Computed values

otherwise H-covered Si(001)-2×1 with unrebonded SB steps, reaction GeH4(g) → GeH3* + H* (dissociative adsorption) at two neighbouring atoms of a step's edge (bare Si and bare Si), 4.73 nm² cell by RPBE//r2SCAN+rVV10 (remark: not checked against measurements) -> adsorption energy before reaction (negative if bound) 0.19 eV, reaction energy (from the separated reactants to the product) -1.80 eV
clean TiSi$_{2}$(001) with the C54 structure, reaction MoCl5 → MoCl4* + Cl* at a full inhibitor layer of acetic acid (bound by AcOH → C2H3O2* + H*; 3.2 per nm²), cell footprint 1.57 nm² by r2SCAN+rVV10 (remark: not checked against measurements; other bonds change too; the slab has a lower form) -> reaction energy (from the separated reactants to the adsorbed products) -3.16 eV
Σ11 (7 7 10)/(1 1 14)[1-10] asymmetric tilt grain boundary in bcc W by RPBE (remark: not checked against measurements) -> work of separation 4.65 J/m²
GaN, Fe$_{Ga}$ center, charge 0, spin 5/2, about C3v symmetry, nucleus: Ga with 4 N at 1.95 Å, 3.18 Å from the atom with the most spin, mean of 3 alike by r2SCAN on HSE06 geometries -> quadrupole coupling eQVzz/h of ⁶⁹Ga 2.38 MHz, net spin on the atom (in its Voronoi cell) 0.010 electrons